Computed values

PBEsol predicts that In3AlAs4 (Cm, No. 8) ((001) in-plane biaxial strain of -1%) has a volume of 26.4 Å³/atom.